NiSi on Ge(001); r²SCAN with HSE06 band edges; Schottky barrier to the conduction band 0.577 eV; Schottky barrier to the valence band 0.0754 eV
BiTeI/HfNBr heterobilayer; r²SCAN+rVV10; E_bind 11.8 meV Å⁻²; interface spacing 3.62 Å; interface dipole barrier 0.0431 eV
pyrochlore Bi2Ru2O7 (111) on a tetragonal TiAl (101) substrate; r²SCAN+rVV10; separation work 4.46 J/m²; shortest nearest-neighbor distance across the interface 1.75 Å; contact potential difference 0.656 eV
tetragonal Sn (100) on a cubic ScPtSb (110) substrate; r²SCAN+rVV10 (remark: this method failed a lab check: work of separation); separation work 1.28 J/m²